La2NiGa2 (C2/m) by r2SCAN -> Fermi-level DOS projected onto La 5d orbitals (per eV per La atom) 0.81, Fermi-level DOS projected onto La 4f orbitals (per eV per La atom) 0.097, Fermi-level DOS projected onto Ni 3d orbitals (per eV per Ni atom) 0.48, Fermi-level DOS projected onto Ga 4s orbitals (per eV per Ga atom) 0.037, Fermi-level DOS projected onto Ga 4p orbitals (per eV per Ga atom) 0.60
Mg4FeO5 (P-1) by r2SCAN+U -> me* 11.00 m_e
Ac3Os2O10 (C2/m) by r2SCAN -> plasma frequency 0.59 eV, square root of the mean-square Fermi velocity 0.91 ×10⁵ m/s, resistivity–mean free path product (ρλ) 137 ×10⁻¹⁶ Ω m², ωp,min 0.29 eV, largest principal plasma frequency 0.78 eV, product of resistivity and electron mean free path along the most favourable axis 80.5 ×10⁻¹⁶ Ω m²
CaIn2SnBi2 (Pmc21) by r2SCAN+rVV10 -> lightness in the CIE L*a*b* color space 86, a* value 0.00, b* coordinate in CIELAB colour space 0.00, C* value in CIELAB color space 1
Sn4TeSe4 (I4/m) by r2SCAN+rVV10 -> imaginary dielectric function ε2 (interband only) at 0.5 eV 32, imaginary dielectric function ε2 (interband only) at 0.75 eV 18, imaginary dielectric function ε2 (interband only) at 1 eV 11, imaginary dielectric function ε2 (interband only) at 1.25 eV 5.6, imaginary dielectric function ε2 (interband only) at 1.5 eV 4.9, imaginary dielectric function ε2 (interband only) at 2 eV 18
C16H16F3NO4 (P-1) by r2SCAN+rVV10 -> per-atom electron population of the occupied C(2p) states 2.6, normalized first moment of the occupied C 2p projected density of states about the VBM -5.92 eV, per-atom electron population of the occupied H(1s) states 0.7, normalized first moment of the occupied H 1s projected density of states about the VBM -5.99 eV, per-atom electron population of the occupied O(2p) states 4.4, normalized first moment of the occupied O 2p projected density of states about the VBM -4.62 eV
Mg2Ni4ZnGe3 (P-4m2) by r2SCAN (remark: metallic, and in good metals electrons carry most of the heat) -> Pugh ratio (K/G) 5.58, longitudinal wave speed cL 4.73 km/s, vt 1.80 km/s, mean sound velocity vm 2.04 km/s, T_Debye 248 K, minimum phonon thermal conductivity 0.78 W/m-K
AgAuF5 (P-1) by r2SCAN shifted to the HSE06 gap -> n∞ 2.20, high-frequency dielectric constant 4.82, real refractive index (589 nm) 2.79, optical birefringence (λ → ∞) 1.135, birefringence (λ = 589 nm) 2.271, E_onset (direct absorption, α = 1/μm) 2.51 eV
ordered Ta2W0.5Mo0.5 (P4/mmm) by r2SCAN -> imaginary dielectric function ε2 (interband only) at 3 eV 20, imaginary dielectric function ε2 (interband only) at 5 eV 17
ErCo3Ga2 (P6/mmm) by r2SCAN -> Fermi-level DOS projected onto Er 5d orbitals (per eV per Er atom) 0.34, Fermi-level DOS projected onto Co 3d orbitals (per eV per Co atom) 0.69, Fermi-level DOS projected onto Ga 4s orbitals (per eV per Ga atom) 0.019, Fermi-level DOS projected onto Ga 4p orbitals (per eV per Ga atom) 0.23
LaMgNi (Pmma) by r2SCAN -> average volume per atom 23 Å3/atom
Sr2CaAg2Al7 (R-3m) by r2SCAN -> NN Ag–Al separation 2.69 angstrom, Al–Al nearest-neighbor distance 2.82 angstrom, NN Ca–Ag separation 3.30 angstrom, NN Sr–Al separation 3.34 angstrom